DFT results

r²SCAN gives an O atom (bonded to 2 Ga and 1 Zn; 2.52 Å from the defect) at an O vacancy holding one H (charge -1; as H on metal; the missing O was bonded to 1 In and 2 Ga; nearest metals Ga at 1.5 Å, Ga at 1.7 Å, In at 2.7 Å, Zn at 3.1 Å and In at 3.5 Å) in amorphous In-Ga-Zn oxide (In:Ga:Zn = 1:3:2) (remark: not checked against measurements; a learned potential made the glass; metals trap two of the electrons, and in HSE06 such forms are almost never as stable as charge +1; without the cell's charged background, about 0.2 eV higher per unit of positive charge; with the core hole its sign may differ) an initial-state chemical shift of the O 1s binding energy from its mean in the defect-free film of 0.13 eV and an initial-state contribution to the O 1s binding energy shift, referenced to the same atom with no defect present of -0.53 eV. r2SCAN+rVV10 predicts that a 2-atom Ru cluster on monolayer WS2 (remark: this method missed its lab check; reactions weren't searched for, so a lower one may exist) has an energy difference E(surface bonds broken) − E(lowest intact form) of -1.45 eV. RPBE on r2SCAN geometries predicts that Rh-site Cu at the energy barrier top for 1/6[112̄] shear on (111) in Rh (rhodium) (Fm3̄m, cubic) (remark: not checked against measurements) has an E_seg at the site nearest the fault plane, negative for binding of -0.113 eV. HSE06 on r2SCAN geometries gives an O atom (bonded to 3 Ga; 2.91 Å from the defect) at an O vacancy holding one H (charge +1; as H on metal; the missing O was bonded to 1 In and 2 Ga; nearest metals Ga at 1.8 Å, In at 2.2 Å, Ga at 2.3 Å, Ga at 3.4 Å and Ga at 3.7 Å) in non-crystalline In-Ga oxide of metal composition In:Ga = 1:5 (remark: such values missed their lab check; a learned potential made the glass) an electric quadrupole coupling constant C_Q of the O-17 nucleus of 6.75 MHz. GGA-PBEsol gives SrHfO₃ perovskite with 2 Nb on Hf sites and 1 strontium vacancy per 8 f.u. (lowest-energy configuration found, zero stress, space group P1, pseudocubic axes with a ≤ b ≤ c) (remark: not checked against measurements) a cell length a of 4.034 Å, a length of lattice vector b of 4.042 Å, a c-axis length of 4.054 Å, a cell volume per formula unit of 66.11 Å³, a ⟨B–X–B⟩ angle (B = octahedral cation, X = bridging anion) of 159.9 ° and a greatest deviation of any interaxial angle from 90° of 0.2 °. DD-PBE0 on HSE06 geometries gives the F interstitial complexed with Al on the Si site (Fᵢ–Al_Si) in α-quartz silica (defect charge +1, electron spin 1/2, point symmetry ~C1) (remark: a lower, rearranged state exists; HSE06, which gave the structure, may spread the hole too far) a total spin population on the Al atoms of -0.02 electrons, a total spin population on the F atoms of 0.00 electrons, a total spin population on the O atoms of 1.03 electrons and a total spin population on the Si atoms of -0.02 electrons. RPBE//rev-vdW-DF2 gives the reaction NbBr₂* + H* → NbBr* + HBr* on Si-terminated NbSi₂(101̄2) (remark: the surface itself rearranges) a transition-state energy relative to the separately adsorbed reactants of 1.26 eV. B2GP-PLYP-D3(BJ)//ωB97X-D3(BJ) gives the gas-phase dissociation PCl2(SMe) → PCl2 + SMe (remark: not checked against measurements) a BDE(0 K) of 2.61 eV. PBEsol ΔSCF on r2SCAN+rVV10 geometries gives a surface Al atom (bonded to 3 O, and to C of the adsorbate; 0.6 Å above the adsorbate-free surface's top heavy atom) beside reacted ZnMe2 (split into CH3Zn (on O) and CH3 (on Al)) on bare α-Al2O3(0001) (coverage 0.73 per nm²) (remark: its lab check passed, but had no case like this; other products may be lower) a binding energy offset of the aluminum 2p3/2 photoemission peak from the substrate's own peak of -1.22 eV. r2SCAN molecular dynamics gives one impact of a neutral 66 eV Ar atom on graphite cut parallel to the (0001) plane (θ = 0° from the surface normal, impact parameters b_1 = 0.70 Å and b_2 = 0.72 Å (both top-layer C), T_slab = 0 K, depth = 0 at the topmost host atom, negative above) (remark: one trajectory, not a mean) a depth of the incident particle at 23.8 fs of -0.08 Å, a depth of the incident particle at 31.4 fs of 0.54 Å, a depth of the incident particle at 135.1 fs of 2.05 Å, a depth of the incident particle at 305.7 fs of 1.13 Å, a depth of the incident particle at 476.9 fs of -1.19 Å and a depth of the incident particle at 681.1 fs of -1.06 Å. r2SCAN-D4//PBE0-D3(BJ) gives the gas-phase reaction Zr(vinyl)(OMe)3 → Zr(OMe)3 + vinyl (remark: not checked against measurements) a bond dissociation enthalpy, ΔH_298 of 308.0 kJ/mol. PBEsol on r2SCAN geometries predicts that Cu impurity in TiB₂ (titanium diboride) (P6/mmm, hexagonal) (chemical-potential range limited by precipitation of the pure elements or by vacancies forming spontaneously, without other compounds as competing phases) (remark: not checked against measurements; may not be converged with the cell's size; this route is in doubt) has an activation energy for interstitial diffusion at equilibrium under Ti-rich conditions, referenced to the most stable site of 7.04 eV and an activation energy for interstitial diffusion at equilibrium under B-rich conditions, referenced to the most stable site of 7.16 eV. optB88-vdW//rev-vdW-DF2 gives chain-C6 adsorbed on Ru/Si-terminated CsCl-type RuSi(110) (chain-C6: a chain of bare carbon atoms) (remark: the same calculation in rev-vdW-DF2 missed its lab check) a ΔE_f [CH₄(g)/H₂(g) reference] of 11.72 eV. r²SCAN gives Zn on the Ga site (Zn_Ga) in GaN (gallium nitride) (charge -1, atom: Ga with 4 N at 1.91 to 1.96 Å, 3.2 Å from the defect) a ground-state partial charge on gallium from Bader analysis of 1.61 e and a Bader charge difference Δq of Ga (defective minus pristine crystal) of 0.00 e. r2SCAN ΔSCF on r2SCAN+rVV10 geometries predicts that a Mo atom (in Cl4Mo; bonded to 4 Cl, and to 2 W of the surface) of the adsorbed product of the step MoCl5 → MoCl4* + Cl* on bare W(110) (coverage 0.88 per nm²) (remark: its lab check passed, but had no case like this; its calibration, in a metal, may not carry over; the product may have lower forms; less sure for a transition metal in a compound) has a Mo 3d5/2 core-level binding energy (CLBE, Fermi-level reference, aligned to one measured peak) of 227.78 eV. DFT-LDA predicts that polar orthorhombic Hf₀.₅Zr₀.₅O₂ (space group 29) with cation-site Ga at 12.5% and compensating O vacancies on 3.12% of the O sublattice (zero stress, single Hf₁₄Zr₁₄Ga₄O₆₂ SQS, single domain, axis 1 ∥ long axis, axis 3 ∥ P (fluorite reference)) (remark: not checked against measurements) has a stiffness tensor element c11 of 337 GPa, a stiffness tensor element c22 of 366 GPa, a stiffness tensor element c33 of 370 GPa, a stiffness tensor element c23 of 128 GPa, a stiffness tensor element c13 of 108 GPa and a stiffness tensor element c12 of 136 GPa. HSE06 ΔSCF on r2SCAN geometries gives an O atom (neighbours Ga at 1.92 Å (which has 4 O), In at 2.07 Å (5 O), In at 2.24 Å (6 O)) in non-crystalline In-Ga oxide of metal composition In:Ga = 3:1 (quenched, defect-free, sample ID 3) (remark: not checked against measurements; a learned potential made the glass) an oxygen 1s core-level binding energy minus its mean value in the film without defects of 0.42 eV. HSE predicts that the H interstitial complexed with F on the O site (Hᵢ–F_O) in beta-gallium oxide (minimum-energy configuration at every charge state) (remark: the pair may not be bound; not checked against measurements) has a shift of the defect formation energy on -1.5% hydrostatic volume change, q = +2, Fermi level pinned at the valence band maximum of 75 meV, a shift of the defect formation energy on +1.5% hydrostatic volume change, q = +2, Fermi level pinned at the valence band maximum of -78 meV, a strain-induced shift in formation energy under -2% in-plane biaxial strain on (001), q = +2, E_F = E_VBM of 153 meV, a strain-induced shift in formation energy under +2% in-plane biaxial strain on (001), q = +2, E_F = E_VBM of 49 meV, a formation energy change ΔE_form at the VBM for defect charge +2 (uniaxial stress ∥ [100], -1% strain) of 0 meV and a formation energy change ΔE_form at the VBM for defect charge +2 (uniaxial stress ∥ [100], +1% strain) of 4 meV. r2SCAN+SOC gives NbRhSi (Pnma, orthorhombic) (r2SCAN cell and atomic positions, with c > a > b) a ρλ along the a axis at constant λ of 58.1 ×10⁻¹⁶ Ω m², a resistivity–mean free path product for transport along b, constant-λ approximation of 42.8 ×10⁻¹⁶ Ω m², a ρλ along the c axis at constant λ of 57.8 ×10⁻¹⁶ Ω m² and a resistivity times electron mean free path (same λ for all states, from the directional mean of the conductivity) of 51.9 ×10⁻¹⁶ Ω m². r²SCAN predicts that a Zn atom (bonded to 4 O; 3.53 Å from the defect) at an O vacancy holding one H (charge +1; as H on metal; the missing O was bonded to 1 In, 2 Ga and 1 Zn; nearest metals Zn at 2.0 Å, Ga at 2.2 Å, In at 2.3 Å, Zn at 3.3 Å and Ga at 3.4 Å) in amorphous InGaZnO₄ (remark: such values missed their lab check; a learned potential made the glass; includes a lasting rearrangement of the glass) has a ⁶⁷Zn quadrupole coupling constant (C_Q) of 24.7 MHz and an EFG asymmetry parameter η of 0.89. rev-vdW-DF2//r2SCAN+rVV10 predicts that tetrakis(dimethylamido)hafnium adsorbed on a full inhibitor layer of butanoic acid (bound by nPrCOOH → C4H7O2* + ½ H2; 6.3 per nm²) on bare ruthenium(0001) (1.57 nm² of surface per supercell) (remark: not checked against measurements) has a molecular E_ads, negative for exothermic adsorption of -0.48 eV. a collision-limit estimate on r2SCAN-D4//PBE0-D3(BJ) gives the gas-phase reaction GaMe3(thf) → GaMe3 + THF (thf: tetrahydrofuran) (remark: not checked against measurements) a log₁₀ of the upper-bound high-pressure-limit rate coefficient in s⁻¹ at 200 °C of 11.6 and a log₁₀ of the upper-bound high-pressure-limit rate coefficient in s⁻¹ at 300 °C of 12.7. transition-state theory on optB88-vdW//r2SCAN+rVV10 gives HfCl4 adsorbed on a full inhibitor layer of bis(dimethylamino)dimethylsilane (bound by SiMe2(NMe2)2 + H* → SiC4H12N* + C2H7N; 2.3 per nm²) on m-ZrO₂(1̄11) hydroxylated with 4.5 bridging OH nm⁻² (10 Pa gas pressure, 1.33 nm² cell) (remark: not checked against measurements; the reference layer relaxed to a lower form; with estimated vibrations) a log₁₀ of the equilibrium fractional surface coverage of the undissociated molecule at 250 °C, reactions excluded of -9.0. DFT-LDA gives wurtzite Al₀.₆₇Sc₀.₃₃N in which Ca replaces 8.33% of the cations and O replaces 8.33% of the anions (stress-free, one Al₂₈Sc₁₆Ca₄N₄₄O₄ SQS, most favourable unconstrained ferroelectric reversal path identified in a cell of 48 f.u.) (remark: not checked against measurements) a ferroelectric switching barrier of 48.8 meV per formula unit. ωB97M-V/SMD//B3LYP-D4 gives the H₂O₂ + Ge(SiH₃)₂(OSiH₃)₂ reaction yielding H₂O + Ge(SiH₃)(OSiH₃)₃ in water (1 M in pure H2O, no dissociation, no explicit solvent waters) (remark: checked against only a few measurements) a change in Gibbs energy on reaction at 25 °C of -456.5 kJ/mol and a Δ_rE (electronic) of -473.7 kJ/mol. HSE06 on r2SCAN geometries predicts that an O atom (bonded to 3 In and 1 Zn; 3.51 Å from the defect) at interstitial H (charge -1; as a hydroxyl; nearest metals Zn at 2.3 Å, Zn at 2.4 Å, In at 2.5 Å, In at 2.7 Å and In at 3.3 Å) in amorphous In-Ga-Zn oxide (In:Ga:Zn = 2:1:2) (remark: such values missed their lab check; a learned potential made the glass; metals trap two of the electrons, and in HSE06 such forms are almost never as stable as charge +1; includes a lasting rearrangement of the glass) has an electric quadrupole coupling constant C_Q of the O-17 nucleus of -3.12 MHz. PBE0-D3(BJ) gives gaseous InBr3(thf) (thf: tetrahydrofuran) a dipole moment of 6.13 D, a highest occupied molecular orbital (HOMO) energy of -8.06 eV, a calculated HOMO/LUMO gap, ΔE_H-L of 6.11 eV, a zero-point correction of 318.7 kJ/mol, a standard molar entropy at 298 K of 504 J/(mol K) and a harmonic wavenumber of the most intense infrared absorption of 891 cm⁻¹. LAK + Boltzmann transport with a constant mean free path predicts that GeRhSc (Pnma, orthorhombic) (r2SCAN cell and atomic positions, with c > a > b) (remark: the same calculation in r2SCAN missed its lab check; the mean Hall coefficient's sign depends on the scattering that is assumed) has an ordinary low-field Hall coefficient R_H for B ∥ a at 295 K (negative for electrons) of 3.90 ×10⁻¹⁰ m³/C, an ordinary Hall coefficient R_0 at 295 K in a weak field parallel to b (negative for electron-like carriers) of 2.15 ×10⁻¹⁰ m³/C, a low-field ordinary Hall coefficient R_H at 295 K for B ∥ c of -6.89 ×10⁻¹⁰ m³/C and an ordinary R_H at 295 K (low-field limit, directional average, negative if electron-like) of -0.280 ×10⁻¹⁰ m³/C. rev-vdW-DF2 gives Ta(HN(CH3)2)(N(CH3)2)4N adsorbed on N-terminated ε-TaN(10-11) (remark: this method missed its lab check; some starts fell apart, so it may be short-lived) a ΔE_form (ref. Ta(s), CH₄(g), NH₃(g), H₂(g)) of 4.87 eV. r2SCAN+rVV10 predicts that Y in place of Al at the 180° domain wall on (11-20) in wurtzite AlN (the armchair inversion boundary, charge 0, one defect per 107 Å² of wall) (remark: not checked against measurements) has a binding energy of the defect to the domain wall, positive for attraction of 0.034 eV and an abs(ΔE) between the two domains of 0.000 eV. transition-state theory on CCSD(T)//PBE0-D3(BJ) gives the gas-phase reaction MoH(NMe2)3 → Mo(NMe2)2 + HNMe2 (remark: not checked against measurements; the saddle lies below the separated products; a ground state's spin is unsure; the products need a change of spin) a log10 k∞ (s⁻¹) at 200 °C of -5.1, a log10 k∞ (s⁻¹) at 300 °C of -2.0 and a log10 k∞ (s⁻¹) at 400 °C of 0.3. ωB97M-V//ωB97X-D3(BJ) predicts that the gas-phase dissociation TaCl(NMe2) → TaCl + NMe2 (remark: not checked against measurements; a ground state's spin is unsure; spin-contaminated) has a BDE(0 K) of 4.18 eV.